{"compound": "Hf3MnN", "space_group": "Cmcm", "system": "neutral hafnium monovacancy (V_Hf) (site 1 of 2), simulation box of 30 atoms", "method": "HSE", "remark": "doubtful: the cells may be in different spin or electronic states, so their differences needn't come from the stated change", "density of states within about 0.4 eV of the Fermi level [states/eV per atom]": 0.453}
{"compound": "Fe3Al2Si", "space_group": "P-3m1", "system": "ruthenium atom occupying an iron lattice site (Ru_Fe) (8-fold site), 1 of 27 replaced", "method": "r²SCAN", "density of states within about 0.4 eV of the Fermi level [states/eV per atom]": 0.675, "spin polarisation near the Fermi level [%]": -26.22, "net spin moment of the cell [μB]": 8.828, "largest spin moment on one atom [μB]": 1.690}
{"compound": "Nb2Pd9Sb", "space_group": "P4/mmm", "system": "neutral carbon in an interstitial position (C_i), simulation box of 24 atoms", "method": "r2SCAN-L", "density of states within about 0.4 eV of the Fermi level [states/eV per atom]": 0.649}
{"compound": "Ca3YPt4", "space_group": "I4/mmm", "method": "BEEF-vdW", "density of states within about 0.4 eV of the Fermi level [states/eV per atom]": 0.311}
{"compound": "ZrNbFe2As2", "space_group": "Pmn21", "method": "SCAN", "density of states within about 0.4 eV of the Fermi level [states/eV per atom]": 0.645}
{"compound": "NbWTe4", "space_group": "P-3m1", "method": "r2SCAN-L", "density of states within about 0.4 eV of the Fermi level [states/eV per atom]": 0.466}
{"compound": "LaRhGe2", "space_group": "Cmcm", "method": "HSE", "density of states within about 0.4 eV of the Fermi level [states/eV per atom]": 0.400}
{"compound": "Cr4BiSe8", "space_group": "R-3m", "system": "neutral selenium monovacancy (V_Se) (site 1 of 2), simulation box of 26 atoms", "method": "r²SCAN", "density of states within about 0.4 eV of the Fermi level [states/eV per atom]": 0.258, "spin polarisation near the Fermi level [%]": 88.18, "net spin moment of the cell [μB]": 24.05, "largest spin moment on one atom [μB]": 3.220}
{"compound": "TaNb3Mn2Ru6", "space_group": "I4mm", "method": "r²SCAN", "density of states within about 0.4 eV of the Fermi level [states/eV per atom]": 0.506, "spin polarisation near the Fermi level [%]": 9.54, "largest spin moment on one atom [μB]": 3.999, "energy of mixing from Ta2MnRu3 and Nb2MnRu3 in the P4/mmm structure [meV/atom]": 0.038}
{"compound": "güggenite (MgCu2O3)", "system": "sodium atom occupying a copper lattice site (Na_Cu), doped with 12.5% sodium", "method": "GGA-PBEsol", "density of states within about 0.4 eV of the Fermi level [states/eV per atom]": 0.358}
{"compound": "CrRh7", "space_group": "Fm-3m", "system": "Mo substituting for Cr, 1 in 4", "method": "HSE", "density of states within about 0.4 eV of the Fermi level [states/eV per atom]": 0.746, "spin polarisation near the Fermi level [%]": 7.30, "largest spin moment on one atom [μB]": 3.410}
{"compound": "TaV2Fe3", "space_group": "P4/mmm", "system": "neutral vanadium monovacancy (v_V), simulation box of 24 atoms", "method": "HSE", "remark": "doubtful", "density of states within about 0.4 eV of the Fermi level [states/eV per atom]": 0.476}